Calculated properties

- beta-silicon nitride, N vacancy next to an Al atom occupying a Si lattice site, 3-fold Si-coordinated N site, mean distance 1.74 Å, total magnetic moment 1 μB for q = -1 and 0 μB for q = -2: r2SCAN (remark: the pair isn't bound at some charges; such values missed their lab check) reorganization energy in charge state -1, from the optimized geometry of charge state -2 0.86 eV, HR factor, q = -1, starting at the q = -2 geometry 15, effective vibrational energy ħΩ of the charge -1 state along the -1/-2 configuration coordinate 49 meV, reorganization energy in charge state -2, from the optimized geometry of charge state -1 0.89 eV, HR factor, q = -2, starting at the q = -1 geometry 14, effective vibrational energy ħΩ of the charge -2 state along the -1/-2 configuration coordinate 53 meV
- zincblende cadmium telluride, Pb atom occupying a Cd lattice site, total magnetic moment 1 μB for q = +1 and 0 μB for q = 0: r2SCAN (remark: such values missed their lab check) reorganization energy in charge state +1, from the optimized geometry of charge state 0 0.17 eV, HR factor, q = +1, starting at the q = 0 geometry 14, effective vibrational energy ħΩ of the charge +1 state along the +1/0 configuration coordinate 11 meV, reorganization energy in charge state 0, from the optimized geometry of charge state +1 0.19 eV, HR factor, q = 0, starting at the q = +1 geometry 15, effective vibrational energy ħΩ of the charge 0 state along the +1/0 configuration coordinate 12 meV